{"compound": "amorphous SiO2 with 4.1 OH per nm²", "system": "reaction O-H* + O-WCl5* → (O)2WCl4* + HCl (later ligand exchange; following O-H* + WCl6 → O-WCl5* + HCl; the grafted W is bonded to one O of the surface), 1.45 nm² cell", "method": "transition-state theory on rev-vdW-DF2//r²SCAN+rVV10", "remark": "r2SCAN+rVV10 missed its lab check on barriers; may be largely strain; one patch of a glass that a learned potential made", "log10 of the rate coefficient for crossing the barrier, in s⁻¹, at 100 °C": -10.8, "log10 of the rate coefficient for crossing the barrier, in s⁻¹, at 200 °C": -6.0, "log10 of the rate coefficient for crossing the barrier, in s⁻¹, at 300 °C": -2.8, "log10 of the rate coefficient for crossing the barrier, in s⁻¹, at 400 °C": -0.7}